Simulation summary

We ran r2SCAN+U on CuCd$_{4}$O$_{5}$ in C2/c, no. 15 and found that its mean atomic volume is 12.5 Å3/atom.